Simulation summary

transition-state theory on rev-vdW-DF2//r2SCAN+rVV10 run on methylated amorphous SiO2 (a model of SiOCH), with 2.8 Si-CH3 and 1.4 OH per nm², reaction O-H* + RuCpEt(CO)2 → O-Ru(C5H5)(CO)2* + C2H6 (RuCpEt(CO)2 = dicarbonyl(cyclopentadienyl)(ethyl)ruthenium) at a full inhibitor layer of acetic acid (bound by AcOH + OH* → C2H3O2* + H2O; 0.7 per nm²), 1.45 nm² cell, gas at 10 Pa (remark: not checked against measurements; one patch of a glass that a learned potential made; the slab may have a lower form; with estimated vibrations) finished: log10 of the site-normalised net rate (s⁻¹) at 150 °C, parallel reactions not considered = -21.9, log10 of the site-normalised net rate (s⁻¹) at 250 °C, parallel reactions not considered = -18.0, log10 of the site-normalised net rate (s⁻¹) at 350 °C, parallel reactions not considered = -15.3
transition-state theory on ωB97M-V//r2SCAN+rVV10 run on hydroxylated monoclinic ZrO2(-111), with 4.5 bridging OH per nm², reaction O-H* + Hf(NMe2)4 → O-Hf(NMe2)3* + HNMe2 (Hf(NMe2)4 = tetrakis(dimethylamido)hafnium) at a full inhibitor layer of butanethiol (bound by BuSH + OH* → C4H9S* + H2O; 3.0 per nm²), less one molecule per cell,, 1.33 nm² cell, gas at 10 Pa (remark: not checked against measurements; an unconfirmed saddle; the separated products may be too high; with estimated vibrations) finished: log10 of the site-normalised net rate (s⁻¹) at 150 °C, parallel reactions not considered = 4.1, log10 of the site-normalised net rate (s⁻¹) at 250 °C, parallel reactions not considered = 2.9, log10 of the site-normalised net rate (s⁻¹) at 350 °C, parallel reactions not considered = 1.2
transition-state theory on optB88-vdW//r2SCAN+rVV10 run on bare W(110), reaction HfCl4 → HfCl3* + Cl* at a full inhibitor layer of N,N-dimethylaniline (bound by PhNMe2 → C8H10N* + ½ H2; 2.0 per nm²), 1.48 nm² cell, gas at 10 Pa (remark: not checked against measurements; the product can fall back, so it assumes a further step that takes 1 s; with estimated vibrations) finished: log10 of the site-normalised net rate (s⁻¹) at 150 °C, parallel reactions not considered = -5.1, log10 of the site-normalised net rate (s⁻¹) at 250 °C, parallel reactions not considered = -6.8, log10 of the site-normalised net rate (s⁻¹) at 350 °C, parallel reactions not considered = -8.0
transition-state theory on r2SCAN+rVV10 run on bare Ru(0001) surface, reaction Ta(NMe2)5 → C10H29N5Ta* + H* (by C-H scission; Ta(NMe2)5 = pentakis(dimethylamido)tantalum) at a full inhibitor layer of acetic acid (bound by AcOH → C2H3O2* + ½ H2; 7.6 per nm²), less one molecule per cell,, 1.57 nm² cell, gas at 10 Pa (remark: not checked against measurements; a product has no bond to the surface, and might desorb; assumes that the H is carried off; with estimated vibrations) finished: log10 of the site-normalised net rate (s⁻¹) at 150 °C, parallel reactions not considered = -19.2, log10 of the site-normalised net rate (s⁻¹) at 250 °C, parallel reactions not considered = -16.8, log10 of the site-normalised net rate (s⁻¹) at 350 °C, parallel reactions not considered = -15.1
transition-state theory on HSE06-D3(BJ)//r2SCAN+rVV10 run on a-Si3N4 with 4.3 NH2/nm² and 4.3 NH/nm², reaction benzotriazole → C6H4N3* + H* (by N-H scission, opening one of the surface's Si-N bonds), 1.16 nm² cell, gas at 10 Pa (remark: r2SCAN+rVV10 missed its lab check on sticking probabilities; its edge-sharing tetrahedra may be unusually reactive; one patch of a glass that a learned potential made; the product can fall back, so it assumes a further step that takes 1 s; the slab has a lower form; with estimated vibrations) finished: log10 of the site-normalised net rate (s⁻¹) at 150 °C, parallel reactions not considered = -4.6, log10 of the site-normalised net rate (s⁻¹) at 250 °C, parallel reactions not considered = -6.1, log10 of the site-normalised net rate (s⁻¹) at 350 °C, parallel reactions not considered = -7.2, log10 of the site-normalised net rate (s⁻¹) at 450 °C, parallel reactions not considered = -8.0
transition-state theory on HSE06-D3(BJ)//r2SCAN+rVV10 run on bare noncrystalline HfO2, reaction [C2H6N]* + HfCl4 → Cl* + [C2H6N]HfCl3* at a full inhibitor layer of (dimethylamino)trimethylsilane (bound by SiMe3(NMe2) → SiC3H9* + C2H6N*; 0.8 per nm²), 1.19 nm² cell, gas at 10 Pa (remark: not checked against measurements; a higher saddle may lie on the way; an upper limit; in the adsorbed product the ligand only bridges to the surface; one patch of a glass that a learned potential made; other bonds change too; with estimated vibrations) finished: log10 of the site-normalised net rate (s⁻¹) at 150 °C, parallel reactions not considered = 4.2, log10 of the site-normalised net rate (s⁻¹) at 250 °C, parallel reactions not considered = 4.1, log10 of the site-normalised net rate (s⁻¹) at 350 °C, parallel reactions not considered = 4.1
transition-state theory on r2SCAN+rVV10 run on bare Cu(111) surface, reaction HfCl4 → HfCl3* + Cl* at a full inhibitor layer of pyrrole (bound by pyrrole → C4H4N* + ½ H2; 4.0 per nm²), 1.48 nm² cell, gas at 10 Pa (remark: not checked against measurements; an unconfirmed saddle; the inhibitors move aside, over an unknown barrier; the product can fall back, so it assumes a further step that takes 1 s; with estimated vibrations) finished: log10 of the site-normalised net rate (s⁻¹) at 150 °C, parallel reactions not considered = -0.3, log10 of the site-normalised net rate (s⁻¹) at 250 °C, parallel reactions not considered = -1.8, log10 of the site-normalised net rate (s⁻¹) at 350 °C, parallel reactions not considered = -3.4
transition-state theory on r2SCAN+rVV10 run on bare Mo(110), reaction Mo(cht)(CO)3 → Mo(cht)(CO)2* + CO* (Mo(cht)(CO)3 = tricarbonyl(cycloheptatriene)molybdenum) at a full inhibitor layer of butylphosphonic acid (bound by BuPO3H2 → PC4H10O3* + ½ H2; 5.9 per nm²), 1.54 nm² cell, gas at 10 Pa (remark: not checked against measurements; a structure isn't fully relaxed; a surface atom is drawn up, over an unknown barrier; from a constrained structure, not a true saddle; the final products' energy is unknown; with estimated vibrations) finished: log10 of the site-normalised net rate (s⁻¹) at 150 °C, parallel reactions not considered = -71.1, log10 of the site-normalised net rate (s⁻¹) at 250 °C, parallel reactions not considered = -58.4, log10 of the site-normalised net rate (s⁻¹) at 350 °C, parallel reactions not considered = -49.7
transition-state theory on rev-vdW-DF2//r2SCAN+rVV10 run on amorphous Al2O3 with 7.2 OH/nm², reaction SiMe2(NMe2)2 → SiMe2(NMe2)* + NMe2* (SiMe2(NMe2)2 = bis(dimethylamino)dimethylsilane), 1.11 nm² cell, gas at 10 Pa (remark: this method missed its lab check on sticking probabilities; a product has no bond to the surface, and might desorb; one patch of a glass that a learned potential made; other bonds change too; the product can fall back, so it assumes a further step that takes 1 s; the saddle covers only part of the step; the slab has a lower form; with estimated vibrations) finished: log10 of the site-normalised net rate (s⁻¹) at 150 °C, parallel reactions not considered = -11.9, log10 of the site-normalised net rate (s⁻¹) at 250 °C, parallel reactions not considered = -10.6, log10 of the site-normalised net rate (s⁻¹) at 350 °C, parallel reactions not considered = -9.8, log10 of the site-normalised net rate (s⁻¹) at 450 °C, parallel reactions not considered = -9.8
transition-state theory on optB88-vdW//r2SCAN+rVV10 run on a-WO3 surface (4.1 OH nm⁻²) representing the native oxide of tungsten, reaction O-H* + Ru(dmpd)2 → O-Ru(dmpd)* + Hdmpd (Ru(dmpd)2 = bis(2,4-dimethylpentadienyl)ruthenium), 1.46 nm² cell, gas at 10 Pa (remark: r2SCAN+rVV10 missed its lab check on sticking probabilities; a lower path may exist; one patch of a glass that a learned potential made; the saddle may be that of another motion) finished: log10 of the site-normalised net rate (s⁻¹) at 150 °C, parallel reactions not considered = 4.2, log10 of the site-normalised net rate (s⁻¹) at 250 °C, parallel reactions not considered = 4.1, log10 of the site-normalised net rate (s⁻¹) at 350 °C, parallel reactions not considered = 4.1, log10 of the site-normalised net rate (s⁻¹) at 450 °C, parallel reactions not considered = 4.1
transition-state theory on r2SCAN+rVV10 run on clean TiSi2(001) with the C54 structure, reaction pyridine → C5H4N* + H* (by C-H scission), 1.57 nm² cell, gas at 10 Pa (remark: this method missed its lab check on sticking probabilities; assumes that the H is carried off; other bonds change too; the slab has a lower form) finished: log10 of the site-normalised net rate (s⁻¹) at 150 °C, parallel reactions not considered = 4.5, log10 of the site-normalised net rate (s⁻¹) at 250 °C, parallel reactions not considered = 4.4, log10 of the site-normalised net rate (s⁻¹) at 350 °C, parallel reactions not considered = 4.4, log10 of the site-normalised net rate (s⁻¹) at 450 °C, parallel reactions not considered = 4.3
transition-state theory on ωB97M-V//r2SCAN+rVV10 run on amorphous Ta2O5 with 4.7 OH per nm², reaction BuSH → SBu* + H* (by S-H scission; BuSH = butanethiol), 1.27 nm² cell, gas at 10 Pa (remark: r2SCAN+rVV10 missed its lab check on sticking probabilities; one patch of a glass that a learned potential made; the product can fall back, so it assumes a further step that takes 1 s; the slab has a lower form; with estimated vibrations) finished: log10 of the site-normalised net rate (s⁻¹) at 150 °C, parallel reactions not considered = -7.2, log10 of the site-normalised net rate (s⁻¹) at 250 °C, parallel reactions not considered = -8.2, log10 of the site-normalised net rate (s⁻¹) at 350 °C, parallel reactions not considered = -9.2, log10 of the site-normalised net rate (s⁻¹) at 450 °C, parallel reactions not considered = -10.0
transition-state theory on HSE06-D3(BJ)//r2SCAN+rVV10 run on amorphous TiO2 with 4.1 OH/nm², reaction O-H* + Mo(cht)(CO)3 → O-Mo(CO)3(cht·H)* (Mo(cht)(CO)3 = tricarbonyl(cycloheptatriene)molybdenum), 1.46 nm² cell, gas at 10 Pa (remark: r2SCAN+rVV10 missed its lab check on sticking probabilities; one patch of a glass that a learned potential made; the product can fall back, so it assumes a further step that takes 1 s) finished: log10 of the site-normalised net rate (s⁻¹) at 150 °C, parallel reactions not considered = -4.6, log10 of the site-normalised net rate (s⁻¹) at 250 °C, parallel reactions not considered = -6.6, log10 of the site-normalised net rate (s⁻¹) at 350 °C, parallel reactions not considered = -8.0, log10 of the site-normalised net rate (s⁻¹) at 450 °C, parallel reactions not considered = -9.0
transition-state theory on optB88-vdW//r2SCAN+rVV10 run on clean (100) surface of TiN, reaction EtOH → C2H5O* + H* (by C-H scission, with the H going to the surface's N; EtOH = ethanol), 1.16 nm² cell, gas at 10 Pa (remark: r2SCAN+rVV10 missed its lab check on sticking probabilities; the product can fall back, so it assumes a further step that takes 1 s; with estimated vibrations) finished: log10 of the site-normalised net rate (s⁻¹) at 150 °C, parallel reactions not considered = -16.0, log10 of the site-normalised net rate (s⁻¹) at 250 °C, parallel reactions not considered = -15.3, log10 of the site-normalised net rate (s⁻¹) at 350 °C, parallel reactions not considered = -14.9, log10 of the site-normalised net rate (s⁻¹) at 450 °C, parallel reactions not considered = -14.5